Computed values

crystal & space group & functional & remark & saturation current density [A/cm²] \\
\hline
lithium terbium phosphide Li3TbP2 & P-3m1 & a photodiode's simulation (drift-diffusion, with HSE06's gap and AMSET on r²SCAN's bands) & - & 2732.0 \\
cobalt tin telluride Co2Sn3Te3 & R-3 & a photodiode's simulation (drift-diffusion, with HSE06's gap and AMSET on r²SCAN's bands) & - & 7081.3 \\
lithium terbium selenide LiTbSe2 & R-3m & a photodiode's simulation (drift-diffusion, with HSE06's gap and AMSET on r²SCAN's bands) & for evenly absorbed light, since the calculation absorbs none & 4542.1 \\
zinc-blende cadmium sulfide & - & a photodiode's simulation (drift-diffusion, with HSE06's gap and carriers and r²SCAN+rVV10's spectrum) & for evenly absorbed light, since the calculation absorbs none & 422.0 \\